Calculated properties

Formula; Case; Method; Remark; Result
Rh(acac)(cod) adsorbed on Rh(111) precovered with 5.1 H per nm²; 1.57 nm² cell, acac: acetylacetonate, cod: 1,5-cyclooctadiene; optB88-vdW//rev-vdW-DF2; the same calculation in rev-vdW-DF2 missed its lab check on clean surfaces; "chemisorption or physisorption energy (negative if bound) -2.66 eV; change in adsorption energy relative to the clean surface (positive = weaker binding) 0.09 eV"
atomic O adsorbed on hydroxylated α-Al2O3(0001), with 15.3 bridging OH per nm²; coverage 0.73 per nm²; RPA@PBEsol//r²SCAN+rVV10; not checked against measurements; E_slab+ads − E_slab − E_ads,free -0.78 eV
CF4 on Si(100)-(2×1) with each dimer atom capped by a single F; coverage 0.85 per nm², intact; rev-vdW-DF2//r²SCAN+rVV10; not checked against measurements; E_slab+ads − E_slab − E_ads,free -0.17 eV
atomic O adsorbed on bare GaP(110); coverage 0.80 per nm²; r²SCAN+rVV10; "this method missed its lab check; a bond of the surface opens"; "E_slab+ads − E_slab − E_ads,free -4.74 eV; adsorption energy E_ads, with ½ E(O2) as the adsorbate reference -1.90 eV"
SiH2 adsorbed on amorphous SiO2 with 4.1 OH per nm²; coverage 0.69 per nm², intact; RPBE-D3//r²SCAN+rVV10; "the same calculation in r2SCAN+rVV10 missed its lab check; one small patch, and a learned potential made the glass; the surface is metastable, as it has a lower form; at best metastable, as a reacted form is lower in r2SCAN+rVV10"; E_slab+ads − E_slab − E_ads,free -1.07 eV
SiHF3 adsorbed on NiSi(111) exposing both Ni and Si atoms; -; RPBE//rev-vdW-DF2; the same calculation in rev-vdW-DF2 missed its lab check; "chemisorption or physisorption energy (negative if bound) 0.09 eV; formation energy referenced to gas-phase HF, SiH4 and H2 -3.43 eV"
dicobalt hexacarbonyl tert-butylacetylene adsorbed on hydroxylated monoclinic HfO2(-111), with 2.3 terminal OH and 2.3 bridging OH per nm²; coverage 0.76 per nm², intact; rev-vdW-DF2//r²SCAN+rVV10; not checked against measurements; E_slab+ads − E_slab − E_ads,free -0.87 eV
SiHMe3 adsorbed on bare Ir(111); coverage 0.98 per nm², intact; rev-vdW-DF2; "the same calculation in r2SCAN+rVV10 missed its lab check; at best metastable, as a reacted form is lower in r2SCAN+rVV10"; E_slab+ads − E_slab − E_ads,free -0.42 eV
HF_ads on molybdenum (321); -; r²SCAN+rVV10//rev-vdW-DF2; the same calculation in rev-vdW-DF2 missed its lab check; chemisorption or physisorption energy (negative if bound) -0.67 eV
NbI3(ads) on NbSi2(10-12) with Si termination; -; rev-vdW-DF2; "this method missed its lab check; the surface itself rearranges"; "chemisorption or physisorption energy (negative if bound) -5.14 eV; energy of formation from Nb(s), HI(g) and H2(g) -5.28 eV"
SiF4 on Cl-terminated Si0.5Ge0.5(100)-(2×1), with one Cl per dimer atom; coverage 0.82 per nm², intact; RPBE-D3//r²SCAN+rVV10; "not checked against measurements; one random arrangement of the alloy"; E_slab+ads − E_slab − E_ads,free -0.14 eV
surface-bound CH3CHCH2 on silicon-terminated C54-TiSi2(111); -; RPBE//rev-vdW-DF2; the same calculation in rev-vdW-DF2 missed its lab check; "chemisorption or physisorption energy (negative if bound) 0.10 eV; E_form using CH4 gas and H2 gas as references 3.14 eV"
SiH3Br adsorbed on the Si-terminated (10-11) surface of hexagonal MoSi2; -; rev-vdW-DF2; this method missed its lab check; "chemisorption or physisorption energy (negative if bound) -0.40 eV; formation energy referenced to gas-phase SiH4, HBr and H2 -1.13 eV"
HNEt2 adsorbed on Ru(0001), with a full layer of H in fcc hollows; coverage 0.99 per nm², intact; r²SCAN+rVV10; not checked against measurements; E_slab+ads − E_slab − E_ads,free -0.64 eV
SiH4 adsorbed on hydroxylated rutile SnO2(110), with 4.7 terminal OH and 4.7 bridging OH per nm²; coverage 0.78 per nm², intact; RPBE-D3//r²SCAN+rVV10; "not checked against measurements; depends on the slab's thickness"; E_slab+ads − E_slab − E_ads,free -0.22 eV
SiH4/β-Si3N4(0001) with 6.0 Cl nm⁻² and 6.0 NH nm⁻²; coverage 0.67 per nm², intact; CCSD(T)-corrected RPA+rSE//r²SCAN+rVV10; not checked against measurements; E_slab+ads − E_slab − E_ads,free -0.15 eV
ZrCl4 adsorbed on 4H-SiC(0001), with one OH on each top Si atom; coverage 1.02 per nm², intact; HSE06-D3//r²SCAN+rVV10; "not checked against measurements; an idealized termination"; E_slab+ads − E_slab − E_ads,free -0.55 eV
trisilylamine adsorbed on fluorinated monoclinic ZrO2(-111), with 18.0 F per nm²; coverage 0.75 per nm², intact; ωB97M-V//r²SCAN+rVV10; "not checked against measurements; the surface is metastable, as it has a lower form; a bond of the surface opens"; E_slab+ads − E_slab − E_ads,free -0.69 eV
Cu(dmap)2 adsorbed on Al-terminated θ-CuAl2(001) precovered with 15.9 Al per nm²; 1.83 nm² cell, dmap: 1-dimethylamino-2-propoxide; optB88-vdW//rev-vdW-DF2; "the same calculation in rev-vdW-DF2 missed its lab check on clean surfaces; an adsorbed state may be short-lived"; "chemisorption or physisorption energy (negative if bound) -4.60 eV; change in adsorption energy relative to the clean surface (positive = weaker binding) 0.24 eV"
butanal adsorbed on hydroxylated anatase TiO2(001), with 4.7 terminal OH per nm²; coverage 0.78 per nm², intact; r²SCAN+rVV10; "not checked against measurements; the real surface's reconstruction is left out; at best metastable, as a reacted form is lower in r2SCAN+rVV10; a bond of the surface opens"; E_slab+ads − E_slab − E_ads,free -0.85 eV